Simulation summary

NiCp2 adsorbed on bare C54-TiSi2(001), coverage 0.64 per nm², intact / rev-vdW-DF2 (remark: may include a relaxation of the slab itself; partly dissociated, with a bond stretched by over 18%; the thin slab distorts; the surface is metastable, as it has a lower form; a bond of the surface opens) / shortest bond from adsorbate Ni to surface Ti 2.56 Å